When cubic TaBiSr2O6 (#225) (with the lattice vectors of Ba2BiTaO6) is calculated with vdW-DF-cx, the hole mass (harmonic mean over directions) is 0.359 m_e.